First-principles data

When Mn substituting for Fe in VFeF6 (R-3) (1 in 4) is calculated with HLE16, the M_tot per cell is 13 Bohr magnetons and the maximum spin magnetic moment on a single atom is 4.727 Bohr magnetons.